Computed values

| Formula | Symmetry | System | Theory | Remark | Result |
|---|---|---|---|---|---|
| Ti2W2GeSi | P4mm | - | MACE-MPA-0 (machine-learned potential) | doubtful: the cell is unstable against strain in DFT | elastic constant C11 238.3 GPa; elastic constant C12 284.7 GPa; elastic constant C13 160.1 GPa; elastic constant C33 419.1 GPa; elastic constant C44 98.12 GPa |
| Pb3In2O5Se | P4/mmm | - | PBEsol | doubtful: the cell is unstable against strain in DFT | elastic constant C11 153.7 GPa; elastic constant C12 123.3 GPa; elastic constant C13 69.09 GPa; elastic constant C33 98.81 GPa; elastic constant C44 -51.88 GPa |
| intermetallic VPt2Ga | Fm-3m | constrained to the VNi2Ga lattice | LDA | doubtful | elastic constant C11 456.3 GPa; elastic constant C12 665.0 GPa; elastic constant C44 182.9 GPa |
| LaSbO3 | R3m | - | PET-OMAD-S (machine-learned potential) | - | elastic constant C11 76.60 GPa; elastic constant C12 78.69 GPa; elastic constant C13 20.14 GPa; elastic constant C33 25.48 GPa; elastic constant C44 -1.78 GPa |
| Nb2Hf2GeSi | P4mm | - | MACE-MPA-0 (machine-learned potential) | - | elastic constant C11 168.1 GPa; elastic constant C12 171.4 GPa; elastic constant C13 112.0 GPa; elastic constant C33 308.7 GPa; elastic constant C44 60.85 GPa |
| cobalt aluminum silicide CoAl2Si | P6_3/mmc | - | HSE06 | doubtful: the cell is unstable against strain in DFT | elastic constant C11 190.1 GPa; elastic constant C12 239.0 GPa; elastic constant C13 72.02 GPa; elastic constant C33 256.0 GPa; elastic constant C44 70.82 GPa |
| intermetallic VMnIn2 | F-43m | - | HSE06 | doubtful: the cell is unstable against strain in DFT | elastic constant C11 -59.18 GPa; elastic constant C12 109.6 GPa; elastic constant C44 -2.65 GPa |
| copper silicide Cu2Si | R-3m | - | MACE-MPA-0 (machine-learned potential) | - | elastic constant C11 149.6 GPa; elastic constant C12 130.9 GPa; elastic constant C13 70.33 GPa; elastic constant C33 197.0 GPa; elastic constant C44 15.21 GPa |
| KBrI2 | P6_3/mmc | - | PBEsol | - | elastic constant C11 6.43 GPa; elastic constant C12 6.26 GPa; elastic constant C13 7.21 GPa; elastic constant C33 20.38 GPa; elastic constant C44 0.46 GPa |
| sodium gallium selenide NaGaSe2 | I-42d | - | PBEsol | - | elastic constant C11 63.40 GPa; elastic constant C12 25.10 GPa; elastic constant C13 25.82 GPa; elastic constant C33 24.23 GPa; elastic constant C44 16.46 GPa; highest zone-centre vibration of the computed cell 253.9 cm⁻¹ |
| YTaSbO | P4/nmm | - | SevenNet-l3i5 (machine-learned potential) | - | elastic constant C11 141.4 GPa; elastic constant C12 143.8 GPa; elastic constant C13 84.02 GPa; elastic constant C33 77.98 GPa; elastic constant C44 48.85 GPa |
| intermetallic Pd4Zn3Al | I4/mmm | - | PET-OMat-S (machine-learned potential) | - | elastic constant C11 225.2 GPa; elastic constant C12 67.58 GPa; elastic constant C13 127.5 GPa; elastic constant C33 174.8 GPa; elastic constant C44 65.54 GPa |